Calculated properties

compound	space group	system	theory	result	expt.
rubidium calcium scandium sulfide (RbCaScS3)	No. 11	-	r2SCANh	formation energy per atom -2.15 eV per atom	-
Ta-Ir-Bi compound Ta3Ir3Bi2	No. 11	-	r2SCAN+rVV10	volume 20.1 Å³ per atom	-
CaYNTe	No. 160	-	r2SCAN+rVV10	incompressibility 83 GPa	-
ZnSnP2	P-4m2	-	r2SCAN meta-GGA	magnetic moment per atom 0.00 μB per atom	-
indium hafnium nitride (InHf3N5)	No. 63	-	r2SCAN meta-GGA	D_calc 10.97 g/cm3; signed distance to the hull of all other phases (positive above) 93 meV per atom; cohesive energy (E_coh) 6.43 eV per atom	-
Zn11Sn3Ge4Sb2Te10	No. 156	-	r2SCAN+rVV10	volume 28.3 Å³ per atom	-
scandium tin oxide (Sc4Sn3O12)	No. 2	-	r2SCAN+rVV10	formation energy per atom -2.96 eV per atom	-
bismuth molybdenum sulfide (BiMoS3)	No. 1	-	r2SCAN+rVV10	formation energy per atom -0.70 eV per atom	-
yttrium oxycyanamide (Y2O2(CN2))	No. 164	-	r2SCAN meta-GGA	volume 13.9 Å³ per atom	-
hafnium aluminum germanide (HfAl2Ge)	No. 139	treated as non-magnetic	r2SCAN meta-GGA	formation energy per atom -0.38 eV per atom	-
manganese tin oxide (Mn2Sn2O5)	No. 7	-	r2SCAN+U+rVV10	largest site-resolved magnetic moment 4.09 μB; saturation magnetisation μ_0M_s 0.00 T; energy by which FM order is favored over the best competing order -70 meV per magnetic atom	-
RuO4	I-43m	-	r2SCAN+rVV10	D_calc 3.34 g/cm3; cohesive energy (E_coh) 4.28 eV per atom	RuO4 (orthorhombic): density 3.29 g/cm³ (294 K)